First-principles data

Formula; Space group; Case; Theory; Remark; Net spin on the atom (in its Voronoi cell) [electrons]
4H-SiC; P63mc; Sc on Si's site, 4H polytype, charge 0, spin 1/2, on the quasi-cubic site of Si, about Cs symmetry, nucleus: C with 3 Si at 1.86 to 1.88 Å and 1 Sc at 2.16 Å, with the most spin; r2SCAN on HSE06 geometries; -; 0.468
monoclinic hafnium dioxide; -; N at the O position complexed with S at the O position (N_O–S_O), charge 0, spin 1/2, on the O site with 4 Hf at a mean 2.20 Å and the O site with 3 Hf at a mean 2.08 Å, about C1 symmetry, nucleus: Hf with 5 O at 2.06 to 2.25 Å, 1 N at 2.18 Å and 1 S at 2.59 Å, 2.18 Å from the atom with the most spin; r2SCAN on HSE06 geometries; this charge is never the stable one; 0.001
wurtzite zinc(II) oxide; No. 186; Ag at the Zn position complexed with In at the Zn position (Ag_Zn–In_Zn), charge +1, spin 1/2, about C1 symmetry, nucleus: Zn with 4 O at 1.95 to 1.99 Å, 3.05 Å from the atom with the most spin; PBEsol on HSE06 geometries; -; 0.010
wurtzite AlN; P63mc; C on N's site next to Hf on Al's site, charge +1, spin 1/2, about C3v symmetry, nucleus: C with 3 Al at 1.97 Å and 1 Hf at 2.09 Å, part of the defect and with the most spin; r2SCAN on HSE06 geometries; -; 0.631